| compound | symmetry | theory | Curie point from a fit to magnetic orderings [K] |
|---|---|---|---|
| Cr2TaO6 | Pna21 | r²SCAN+U+rVV10 fit to orders, Monte Carlo | 307 |